| formula | space group | case | method | remark | result |
|---|---|---|---|---|---|
| ordered Hf0.4Zr0.6N | R-3m | +3% biaxial strain in the (0001) plane | PET-MAD-S 1.6 (machine-learned potential) | - | V/N 12 Å^3/atom |
| K5LiSe3 | P-62m | at 3 GPa | r2SCAN | - | calculated minimum vertical band gap 1.982 eV |
| CsCl-type CaTl | Pm-3m | +1.12% shear strain between [001] and [110] | PET-OMat-S (machine-learned potential) | - | elastic strain energy 0.336 meV atom⁻¹; shear stress 0.314 GPa |
| ordered In0.75Ga0.25As | P3m1 | - | PBEsol | - | bulk modulus 58 GPa |
| GeAs2S2Te2 | Cm | - | MACE-MPA-0 (machine-learned potential) | without LO-TO splitting | highest-frequency Γ mode without LO–TO splitting 360 cm^-1 |
| ordered Zr0.5Ti0.5Si2 | Amm2 | -2.4% biaxial strain in the (100) plane | MACE-MPA-0 (machine-learned potential) | - | elastic strain energy 14.84 meV atom⁻¹; mean biaxial stress (tension positive) -6.689 GPa |
| MoCoCuAl6 | I4mm | - | LDA | - | density of states within about 0.2 eV of the Fermi energy 0.448 states/eV per atom |
| MoReSe3S | - | sheet, +2.4% uniaxial strain along a shortest lattice vector, other dimensions held | PBEsol | - | density of states within about 0.2 eV of the Fermi energy 0.549 states/eV per atom; elastic strain energy 5.124 meV atom⁻¹; uniaxial membrane stress (negative in compression) 1.995 N/m |